Calculated properties

When Mg2NbN3 (Imm2) is calculated with DFT-r2SCAN, the volume is 11 Å³/atom.

When NaV4O8 (Cm) is calculated with r2SCAN+U, the mean voltage of taking out all its Na is 2.81 V.